Computed values

orthorhombic Br6CaHf in Pmma, No. 51 by r2SCAN+D3(BJ) -> V/N 27.2 A^3/atom
cubic BaCaInZn in F-43m, No. 216 by PBEsol -> V/N 30.2 A^3/atom
rhombohedral MgZrO3 (magnesium zirconium trioxide) in R3c, No. 161 by SevenNet-0+D3(BJ) (machine-learned potential) -> V/N 11.7 A^3/atom
Sr3PtAlIn2Sn2 in Amm2 by r2SCAN-L -> V/N 27.1 A^3/atom